Computed values

* AgCuGe<sub>2</sub> (P-3m1, #164): DFT (PBEsol) lowest zone-center optical phonon frequency (negative if imaginary) 84.23 cm^-1, phonon-limited in-plane resistivity ρ<sub>ab</sub> at room temperature 14.25 μΩ-cm, ρ<sub>ph</sub>(300 K) along c 20.78 μΩ-cm, dimensionless electron–phonon coupling λ<sub>el</sub>-ph 0.748, electronic MFP λ<sub>e</sub> (T = 300 K) 6.031 nm
* Mg2C (Fm-3m): DFT (PBEsol) computed minimum direct energy gap 1.507 eV